DFT results

We ran r²SCAN ΔSCF on r²SCAN+rVV10 geometries on a C atom (in CH3; bonded to 3 H, and to Ge of the surface) of reacted AlMe2Cl (split into CH3AlCl (on Ge) and CH3 (on Ge)) on bare Ge(100) in the p(2×2) buckled-dimer reconstruction (coverage 0.78 per nm²) (remark: its lab check passed, but had no case like this; other products may be lower) and found that its binding energy Eb of the carbon 1s level with respect to the vacuum level of the surface without adsorbates (calibrated to one measured line) is 288.43 eV.

We ran rev-vdW-DF2 on solid In(C9H19N)(C3HF6O)3 (C9H19N has SMILES CC1(C)CCCC(C)(C)N1, C3HF6O has SMILES [O-]C(C(F)(F)F)C(F)(F)F) (molecular crystal, space group P21/c, 4 formula units per primitive cell) and found that its average In-O bond distance is 2.056 Å, its average In-N bond distance is 2.227 Å, its shortest intermolecular d(F···H) is 2.30 Å, its shortest intermolecular F···F distance is 2.78 Å and its shortest intermolecular H···H distance is 2.43 Å.

We ran ωB97M-V//ωB97X-D3(BJ) on the gas-phase dissociation BMe3(NCMe) → BMe3 + MeCN (NCMe: acetonitrile) (remark: not checked against measurements) and found that its bond cleavage energy at 0 K is 0.09 eV.

We ran HSE06 on r²SCAN+rVV10 geometries on an α-In2Se3-type monolayer of Ga2Se3 (at -2% biaxial strain, relaxed from a polar start, fourfold metal below and sixfold above) (remark: not checked against measurements) and found that its 2D electric polarization along the upward surface normal is -12.24 pC/m and its voltage of the top-side vacuum with respect to the bottom-side vacuum is -1.382 V.